W2OsN (P6_3/mmc) by r2SCAN => G 224 GPa, elastic modulus (E) 564 GPa